Calculated properties

According to r2SCAN+rVV10, diethyl sulfide adsorbed on OH-terminated amorphous SiO2 (4.1 OH nm⁻²) (simulation cell cross-section 1.45 nm²) (remark: one patch of a glass that a learned potential made; the slab has a lower form) has a shortest distance from the molecule's S to the surface's H of 2.28 Å and a net Bader charge of the adsorbed molecule of 0.10 e.